Simulation summary

formula	symmetry	system	method	computed band gap Eg [eV]	measured
Mg2GeO4 (magnesium orthogermanate)	No. 70	(0 0 1) face, 5.4 Å film	HSE06	4.51	Mg2GeO4 (spinel, Fd-3m): optical gap = 5.1 eV (film, spectroscopic ellipsometry)